Calculated properties

When trigonal ScInGaN3 in #156 (+2.25% biaxial strain parallel to (0001)) is calculated with HSE06 hybrid DFT, the computed smallest direct gap is 2.741 eV.